Calculated properties

| compound | system | theory | result |
|---|---|---|---|
| initially bare Al(111), then modified (added Cl: 14.5 per nm²) | recoil ejection of AlCl from the surface, kick along the outward normal to the group fragment of 1 Al and 1 Cl as a whole with ligands that it shared with its neighbours, which has 8 Al-Al and 1 Cl-Al bonds to the surface and whose Al lies 5.68 Å below the highest atom, 0.83 nm² cell at 0 K, one trajectory after a recoil of 11.31 eV, the departing fragment being the kicked atoms with any ligands that hung on them, less any that have broken away | r2SCAN molecular dynamics | rise of the departing fragment (at 8.97 fs) 0.53 Å; rise of the departing fragment (at 18.46 fs) 1.05 Å; rise of the departing fragment (at 28.52 fs) 1.55 Å; rise of the departing fragment (at 41.18 fs) 2.04 Å; rise of the departing fragment (at 59.81 fs) 2.55 Å; rise of the departing fragment (at 83.73 fs) 3.05 Å |
| hydroxylated monoclinic HfO2(-111) (2.3 terminal and 2.3 bridging OH per nm²) with OH replaced by Cl at 3.1 per nm² | recoil ejection of Hf from the surface, kick along the outward normal to the Hf atom, which has 5 Hf-O and 2 Hf-Cl bonds to the surface and lies 1.83 Å below the highest atom, 1.31 nm² cell at 0 K, one trajectory after a recoil of 20.13 eV, the departing fragment being the kicked atoms with any ligands that hung on them, less any that have broken away | r2SCAN molecular dynamics | rise of the departing fragment (at 11.8 fs) 0.54 Å; rise of the departing fragment (at 23.8 fs) 1.04 Å; rise of the departing fragment (at 37.3 fs) 1.53 Å; rise of the departing fragment (at 53.8 fs) 2.03 Å; rise of the departing fragment (at 74.8 fs) 2.52 Å; rise of the departing fragment (at 104.8 fs) 3.00 Å |